Calculated properties

| crystal | system | method | remark | result |
|---|---|---|---|---|
| interstitial H near the interface of orthorhombic HfO2(100) on amorphous Al2O3 | 0.2 Å into the amorphous Al2O3 from interface 1, bonded to 1 O at charge +1, bonded to 2 Al at charge -1 | HISS | one site in one model; a metastable level in HSE06; the H stays a proton, with its electrons on the stack's own atoms; the same calculation in HSE06 missed its lab check | position of the +1/0 level above the valence-band top of orthorhombic HfO<sub>2</sub> 6.17 eV |
| O vacancy with 2 N in place of 2 O beside it near the interface of orthorhombic HfO2(100) on amorphous SiO2 | 0.7 Å into the orthorhombic HfO2 from interface 1 | HSE06 | one site in one model; a metastable level; involves a charge at which two N have bonded as N2 or its anion; the defect moves or rebonds away from this site; includes a wider rearrangement of the stack; this method missed its lab check | position of the +5/+4 level above the valence-band top of orthorhombic HfO<sub>2</sub> 1.18 eV; position of the +3/+2 level above the valence-band top of orthorhombic HfO<sub>2</sub> 3.55 eV; position of the +2/+1 level above the valence-band top of orthorhombic HfO<sub>2</sub> 4.86 eV |